{"compound": "monoclinic HfO2", "space_group": "P21/c", "system": "As on Hf's site, net spin 0 μB at charge +1 and 1 μB at charge 0", "method": "HISS", "remark": "one charge is never the lowest (negative U); from an extrapolated curve; such barriers missed their lab check, and real ones can be far lower", "classical thermal barrier for electron capture from the 1D configuration-coordinate model, starting charge state +1 [eV]": 0.10}
{"compound": "β-Si₃N₄", "system": "oxygen–hydrogen defect pair (Oᵢ–Hᵢ), spin magnetic moments of 1 and 0 μB in charge states -2 and -3, respectively, metastable in charge state -3", "method": "DFT (r2SCAN)", "remark": "one charge is never the lowest (negative U); the pair isn't bound at some charges; one charge would lose its carrier to a band; such barriers missed their lab check, and real ones can be far lower", "classical thermal barrier for electron capture from the 1D configuration-coordinate model, starting charge state -2 [eV]": 0.52}